Computed values

Crystal & Symmetry & Case & Method & Remark & Result \\
\hline
Cs4RbF5 (010) surface & C2/m & 6.4 Å film & HSE06@PBE & - & calculated bandgap 5.77 eV \\
orthorhombic palladium monosilicide (001) surface & - & 12.4 Å film & rev-vdW-DF2 & - & vacuum work function 4.62 eV \\
ReAg2Cl6 & R-3 & - & HSE06@PBE & - & calculated bandgap 2.29 eV \\
orthorhombic CoTe2 & Pnnm & (010) surface, 15.7 Å film & GGA-PBE & doubtful & net magnetization 0.00 μB per atom \\
FeCo2 (11-20) surface & P-6m2 & 6.1 Å film & GGA-PBEsol & - & D(E) averaged from about 0.2 eV below to about 0.2 eV above E_F 0.971 states/eV per atom; spin polarization ratio near the Fermi energy -63.90 %; largest on-site spin moment 2.845 μ_B \\
Al2GaBAs4 & P-42m & - & GGA-PBEsol & - & estimated Vickers hardness (empirical correlation) 7.485 GPa; v_L (polycrystal) 5.789 km s⁻¹; polycrystalline transverse sound velocity 3.342 km s⁻¹; Debye temperature (elastic) 404.9 K \\
BaSrO2 (110) surface & P4/mmm & 5.4 Å film & optB88-vdW & doubtful: it includes the strain energy of another functional's geometry & E_surf 0.53 J/m^2 \\
L10 MnGa (110) surface & - & 9.4 Å film & SevenNet-0 (machine-learned potential) & - & E_surf 1.32 J/m^2 \\